## Ga2AlAs2P in P3m1
PET-OMAD-S (machine-learned potential) results
remark: without LO-TO splitting
highest optical phonon frequency at Γ: 409 cm^-1

## WRu₄Al₃ in I4/mmm
DFT (PBEsol) results
volume: 13.5 Å³ per atom

## Ru2PtAl3 in P4/mmm
r2SCAN meta-GGA results
cell length a: 3.019 angstrom
cell parameter along the c axis: 8.912 angstrom
density: 9.774 g/cm^3
mean nearest-neighbor separation: 2.566 angstrom
shortest Ru–neighbor distance in the first coordination shell: 2.530 angstrom
first-shell Ru bond distance (max.): 2.602 angstrom

## CaSnTeO₆ in P312, uniaxial strain ∥ [1-100]: +1%
SG4 results
calculated VBM–CBM gap: 2.65 eV

## MoMnAs in P-43m
PET-OMat-S (machine-learned potential) results
bulk modulus B: 174 GPa

## Pb₂SnS₃ in Immm, starting from the Immm structure
HSE06 hybrid DFT results
calculated smallest direct gap: 0.412 eV

## PbZn2Se2Te in P3m1
TASK results
directionally averaged hole effective mass (harmonic mean): 0.539 m0

## Al2MoO6 in P-31m
RPA@r2SCAN results
enthalpy of formation: -2.64 eV per atom

## Sr4CaTe5 in R-3m, on the lattice of Ba4CaTe5
B1WC results
calculated smallest direct gap: 2.983 eV

## CoNi₄ in R-3m
EAM (force field) results
volume: 11.0 Å³ per atom

## NiC₂N₂SeS in Cm, UUD spin structure
LDA+U results
calculated VBM–CBM gap: 0.94 eV

## C₁₀H₁₈Br₂N₄S₂Sn in P-1, at p = 2 GPa
optB88-vdW results
calculated smallest direct gap: 3.455 eV